Calculated properties

RhTi2Si2 in P4/mbm, tetragonal, neutral Si on the Rh site, supercell size: 30 atoms, reference: pure elements by SCAN (remark: doubtful: it includes the strain energy of another functional's geometry) → E_f 3.1 eV
AgRh2Si in P4/mmm, tetragonal, Ge replacing Si, 1 in every 8 substituted by HISS → density of states N(E) averaged over approximately EF ± 0.4 eV 0.307 states/eV per atom
cubic Laves phase Ir2U, La replacing U, 1 in every 8 substituted by HSE (remark: doubtful: it includes the strain energy of another functional's geometry) → energy of substitution 0.2 eV
RuCa2H6 in Fm-3m, cubic, (111) facet, 12.3 Å slab by r2SCAN+D3(BJ)-ATM → surface formation energy 0.7 J/m^2
ScSbS3 in P21/m, monoclinic by HSE06+D3 → volume per atom 23 Å³ per atom
Ga6Mg2Ba in Immm, orthorhombic, (100) facet, 6.5 Å slab by r2SCAN+SOC (remark: doubtful: it includes the strain energy of another functional's geometry) → surface formation energy 0.8 J/m^2
Zr3GeO8 in I-42m, Ru substituting for Zr (8-fold site), 1 in 6 by HSE (remark: doubtful) → calculated maximum bandgap in the neighbourhood of the Fermi energy 2.410 eV
Ti4SbN2S in P-6m2, hexagonal, (11-20) facet, 6.4 Å slab by r²SCAN → mean nearest-neighbor separation 2.169 Å, slab thickness d between the centres of the outermost atoms 5.672 Å, shortest interatomic distance 1.968 Å
cubic perovskite SrSiO3, Au replacing Si, 1 in every 8 substituted by HSE (remark: doubtful: it includes the strain energy of another functional's geometry) → energy of substitution 11.4 eV
Al4CO4 in Cmc21, orthorhombic, Cl replacing C, 1 in every 4 substituted by TM (remark: doubtful: it includes the strain energy of another functional's geometry) → energy of substitution 2.8 eV
Ga6NP2As3 in C2, monoclinic, neutral Ga on the As site (site 1 of 3), supercell size: 36 atoms, reference: pure elements by HSE (remark: doubtful: it includes the strain energy of another functional's geometry) → E_f 2.6 eV
ZnSnTe2 in P63mc, hexagonal, free-standing 2D crystal, thickness 1 layer by HSE06+D3(BJ) (remark: doubtful) → ionisation energy 6.2 eV